Simulation summary

* bare Mo(110) slab, reaction Mo(cht)(CO)3 → Mo(cht)(CO)3* (between the inhibitors; Mo(cht)(CO)3 = tricarbonyl(cycloheptatriene)molybdenum) at a full inhibitor layer of ethanol (bound by EtOH → C2H5O* + ½ H2; 5.9 per nm²), less one molecule per cell,, 1.54 nm² cell: r2SCAN+rVV10 (remark: not checked against measurements; the inhibitors move aside, over an unknown barrier; the reference layer relaxed to a lower form) E(adsorbed products) − E(separated reactants) -4.34 eV
* clean C54-TiSi2(001) surface, reaction MoCl5 → MoCl4* + Cl* at a full inhibitor layer of trimethoxy(propyl)silane (bound by Si(nPr)(OMe)3 → SiC5H13O2* + CH3O*; 1.3 per nm²), less one molecule per cell,, 1.57 nm² cell: r2SCAN+rVV10 (remark: not checked against measurements; the slab has a lower form) E(adsorbed products) − E(separated reactants) -8.13 eV
* a-Al2O3 with an OH site density of 7.2 sites/nm², reaction [C4H7O2]* + MoCl5 → Cl* + [C4H7O2]MoCl4* at a full inhibitor layer of butanoic acid (bound by nPrCOOH + OH* → C4H7O2* + H2O; 4.5 per nm²), less one molecule per cell,, 1.11 nm² cell: rev-vdW-DF2//r2SCAN+rVV10 (remark: not checked against measurements; one patch of a glass that a learned potential made; the reference layer relaxed to a lower form; the slab has a lower form) E(adsorbed products) − E(separated reactants) 0.24 eV
* a-SiO2 with an OH site density of 4.1 sites/nm², reaction O-[C3H9Si]* + Si2Cl6 → O-Si(SiCl3)Cl2* + [C3H9Si]Cl at a full inhibitor layer of (dimethylamino)trimethylsilane (bound by SiMe3(NMe2) + H* → SiC3H9* + C2H7N; 2.8 per nm²), 1.45 nm² cell: r2SCAN+rVV10 (remark: not checked against measurements; one patch of a glass that a learned potential made; the slab has a lower form) E(adsorbed products) − E(separated reactants) -0.18 eV, ΔE_rxn (separated reactants → separated products) 0.00 eV
* H-containing amorphous SiBCN (8 at.% H, simulated as Si28B24N54C8H10), reaction B-C + NH3 → B-NH2 + H-C of one molecule with one B-C bond, mean over 3 typical bonds: r2SCAN on r2SCAN+rVV10 geometries (remark: the same calculation in r2SCAN+rVV10 missed its lab check on reaction energies; the glass is a bond-switching model; this glass's gap and easiest reactions may be those of defects) reaction energy relative to the gas-phase molecule and the pristine glass (negative = exothermic) 0.10 eV
* H-covered Si(001)-2×1, strained by −3.0% in its plane, reaction H* + H* → H2(g) (recombinative desorption) at the two atoms of one dimer (Si-H and Si-H), 2.22 nm² cell: rev-vdW-DF2//r2SCAN+rVV10 (remark: not checked against measurements) ΔE_rxn (separated products) 1.94 eV, reaction energy with products still adsorbed 1.87 eV, desorption energy of the gaseous product 0.07 eV
* the reaction C2H2* → 2 CH* on Si-terminated Mo3Si(110): r2SCAN+rVV10//rev-vdW-DF2 (remark: not checked against measurements) reaction energy with each species adsorbed separately 0.45 eV
* elementary step Mo(NH2)Br* → Mo(NH)Br* + H* on β-Mo2N(001) (Mo/N termination): r2SCAN+rVV10//rev-vdW-DF2 (remark: this method puts whole depositions too far uphill; the program warned about an electronic state) reaction energy with each species adsorbed separately -0.04 eV